PBE predicts that MgSb2 in No. 11 (remark: doubtful: it includes the strain energy of another functional's geometry) has a heat of formation of -0.07 eV per atom.

PET-OMat-S (machine-learned potential) gives In3GaP4 in Cm (+0.75% biaxial strain in the (001) plane) an energy relative to the unstrained structure of 1.003 meV/atom and an avg. in-plane stress (+ = tension) of 0.837 GPa.

PBE+D3(BJ) gives Zn3MgS3Se in No. 160 ([1-100] axis strained uniaxially by +1%) a conduction-band effective mass of 0.17 m_e.

PET-OMat-S (machine-learned potential) predicts that BiPO4 (bismuth phosphate) in No. 63 (under biaxial strain of +2.25% in the (010) plane) has an energy relative to the unstrained structure of 7.842 meV/atom and an avg. in-plane stress (+ = tension) of 3.766 GPa.

PBEsol predicts that GaAlCu2O4 in No. 44 (under biaxial strain of +1% in the (001) plane) (remark: doubtful) has a harmonic mean of the directional hole effective masses of 5.072 m_e.

PET-OMat-S (machine-learned potential) predicts that K5Cl4I in No. 166 has a heat of formation of -1.99 eV per atom.

revTPSS predicts that Mg4Hg2SeSTe4 in C2 (remark: doubtful: it includes the strain energy of another functional's geometry) has a heat of formation of -0.70 eV per atom.

WC gives Hf2InLiO6 in No. 146 an atomic volume of 12.1 Å^3/atom.

SCAN predicts that Mo3W3B2P2 in No. 38 (under biaxial strain of +2% in the (001) plane) has a D(E) averaged from about 0.2 eV below to about 0.2 eV above E_F of 0.521 states/eV per atom.

PBE gives PtRu2Pd3Si3 in No. 38 an atomic volume of 14.5 Å^3/atom.

MACE-MPA-0 (machine-learned potential) gives Zn2Li4SiGeO8 in No. 6 (remark: without LO-TO splitting) a highest-frequency Γ mode without LO–TO splitting of 834 cm^-1.

r2SCAN predicts that SiO2 in C2221 (-4.5% biaxial strain in the (100) plane, other dimensions held) has an energy relative to the unstrained structure of 20.96 meV/atom and an avg. in-plane stress (+ = tension) of -4.862 GPa.